First-principles data

diamond cubic silicon, H in an interstitial position neighboring a substitutional Sn atom, charge 0, spin 1/2, about C3v symmetry, nucleus: Si with 3 Si at 2.34 to 2.35 Å and 1 Sn at 2.55 Å, 2.55 Å from the atom with the most spin, mean of 3 alike
functional: PBEsol on HSE06 geometries
remark: this charge is never the stable one; sensitive to the k-mesh
N↑ − N↓ in the atom's Voronoi cell: 0.029 electrons